Calculated properties

crystal  case  functional  remark  ¹¹⁵In C_Q [MHz]  quadrupole asymmetry parameter η
underdense amorphous InGaZnO₄ of density 5.24 g/cm³  In atom (with a share of the trapped electrons; neighbours O at 2.10, 2.13 and 2.25 Å; nearest metal In at 3.03 Å; 3.24 Å from the defect) at an O vacancy holding one H (charge -1; as H on metal; the missing O was bonded to 2 Ga and 2 Zn; nearest metals Ga at 1.8 Å, Zn at 2.5 Å, Ga at 2.9 Å, In at 3.3 Å and Zn at 3.5 Å)  HSE06 on r²SCAN geometries  such values missed their lab check, which had only other elements; a learned potential made the glass; it may ionize in a larger cell; metals trap two of the electrons, and in HSE06 such forms are almost never as stable as charge +1; includes a lasting rearrangement of the glass  288  0.84